formula & space group & system & method & remark & result \\
\hline
SiSe2 & I4/mcm & Al on Si's site & r²SCAN+rVV10 with HSE06 band edges & - & number of unpaired electrons in the 0 charge state 1; number of unpaired electrons in the -1 charge state 0.00 \\
Cu2HgSiSe4 & I-42m, No. 121 & (101) face, top layer half a plane of Hg, then Se & r2SCAN & - & displacement of surface mercury atoms away from the middle of the slab -1.08 Å \\
barium iridium oxide Ba3IrO7 & P4/mbm, No. 127 & - & r2SCAN & - & mean atomic volume 15.8 Å^3/atom \\
HgCd2SeS2 & Cmc21, No. 36 & substitutional Tb on the Hg site & r²SCAN+rVV10 with HSE06 band edges & 4f levels left out & (0/+1) thermodynamic transition level above the valence band edge 1.38 eV; donor ionization energy (0/+1) 0.01 eV \\
bixbyite indium(III) oxide & Ia-3, No. 206 & substitutional F on the O site next to substitutional Mo on the In site & r2SCAN & - & (+3/+4) thermodynamic transition level above the valence band edge 0.71 eV; (+2/+3) thermodynamic transition level above the valence band edge 1.36 eV \\
anti-bixbyite magnesium nitride & - & substitutional Si on the N site, Wyckoff position 8a (0, 0, 0) & r²SCAN with HSE06 band edges & further charges may be stable & number of unpaired electrons in the +3 charge state 0.00; number of unpaired electrons in the +1 charge state 2; number of unpaired electrons in the 0 charge state 1; number of unpaired electrons in the -1 charge state 0.00 \\
triclinic CaSi2O5 & - & Ca interstitial, growth conditions most conducive to defect formation & r²SCAN with HSE06 band edges & further charges may be stable & E_form (EF at midgap) 5.55 eV \\
Ca2VO4Cl & Pbcm, No. 57 & Ca-site vacancy, Wyckoff 4d, x = 0.36, y = 0.53, z = 0.25 & r²SCAN with HSE06 band edges & - & ZPL (e⁻ capture at q = -1) 2.97 eV; reorganisation energy λ for electron capture by a centre of charge -1 1.48 eV; mean phonon energy of the q → q − 1 electron-capture transition with q = -1 33 meV; lower bound on the electron–phonon coupling strength (Huang–Rhys S) for electron capture at defect charge -1 44.9; classical ΔEb for nonradiative electron capture at charge -1 0.38 eV; emission peak energy for radiative electron capture in charge state -1 1.49 eV \\
perovskite strontium molybdate(IV) & Pm-3m, No. 221 & (310) face, top layer Sr (out of SrMoO), then half a plane of O and SrMoO and, on the other side, top layer half a plane of O, then MoO (out of SrMoO) and 2 O & r2SCAN & - & mean surface energy γ 1.50 J/m^2; mean tensile surface stress averaged over in-plane directions 1.4 N/m \\
ordered Mg0.5Zn0.5S & Pmc21, No. 26 & substitutional Nd on the Zn site & r²SCAN with HSE06 band edges & further charges may be stable & emission linewidth at 300 K for hole capture by the 0 charge state 0.35 eV \\
Cu2Hg0.25Mn0.75SiSe4 & Pmn21, No. 31 & random solid solution & r2SCAN & - & formation enthalpy -0.47 eV per atom \\
samarium bismuth oxide Sm2BiO2 & I4/mmm, No. 139 & (001) face, top layer half a plane of Bi, then Sm & r2SCAN & - & surface formation energy 1.03 J/m^2 \\
BCAO & R-3, No. 148 & neutral As-site vacancy, arsenic-rich environment & r²SCAN+U & - & defect formation enthalpy ΔHf 7.94 eV \\
yttrium palladium silicide Y3Pd2Si3 & Cmcm, No. 63 & phosphorus dissolved at low concentration & r2SCAN & it replaces Si; with a chemical potential of -1.31 eV for the replaced atom & solution energy relative to the elemental solute -2.44 eV \\
PdIn & Pm-3m & dilute Sb solute & r2SCAN & it replaces In; with a chemical potential of -0.49 eV for the replaced atom & solution energy relative to the elemental solute 0.41 eV \\
ZrSe0.75S2.25 & P21/m & random alloy & HSE06 & - & theoretical band gap Eg 1.78 eV \\
holmium copper sulfide HoCuS2 & Pnma, No. 62 & Cu-on-Ho antisite & HSE06 & further charges may be stable; 4f levels left out & (-2/-1) thermodynamic transition level above the valence band edge 0.67 eV; (-2/-1) thermodynamic transition level below the conduction band edge 1.96 eV \\
chalcopyrite-type zinc silicon phosphide & - & substitutional As on the Si site, growth conditions most conducive to defect formation & r²SCAN with HSE06 band edges & - & ΔEf(q = +1) with the Fermi energy at the VBM 0.05 eV; ΔEf(q = 0) with the Fermi energy at the VBM 1.50 eV; ΔEf(q = -1) with the Fermi energy at the VBM 3.38 eV \\
strontium titanium vanadium oxide Sr3TiVO7 & I4mm, No. 107 & neutral Ti-site vacancy, titanium-rich environment & r²SCAN+U & - & Δμ_tot 2 μB \\
La3Ir0.25Ta0.75O7 & Cmcm, No. 63 & random solid solution & HSE06 & - & theoretical band gap Eg 1.86 eV \\
m-zirconium dioxide & - & oxygen divacancy & HSE06 & - & (0/+1) thermodynamic transition level above the valence band edge 4.05 eV; donor ionization energy (0/+1) 1.16 eV; acceptor ionization energy (-1/0) 4.75 eV; (-1/0) thermodynamic transition level below the conduction band edge 0.46 eV; (-2/-1) thermodynamic transition level above the valence band edge 5.02 eV; (-2/-1) thermodynamic transition level below the conduction band edge 0.19 eV \\
strontium titanium oxide Sr4Ti4O11 & Amm2, No. 38 & (011) face, top layer half a plane of O, then half a plane of O and Sr2Ti2O2 and, on the other side, top layer half a plane of O, then half a plane of O, Sr2Ti2O2, O, 2 O and O & r2SCAN & - & mean surface energy γ 1.21 J/m^2; mean tensile surface stress averaged over in-plane directions 0.5 N/m \\
diamond cubic Si & Fd-3m & Zn on Si's site, in the growth that favours it most & r²SCAN with HSE06 band edges & further charges may be stable & E_form (EF at midgap) 2.13 eV \\
potassium sodium molybdenum fluoride K2NaMoF6 & Fm-3m, No. 225 & (100) face, top layer half a plane of K2F2, then NaMoF4, from the bulk band edges & HSE06 & - & electron affinity (EA) -0.25 eV \\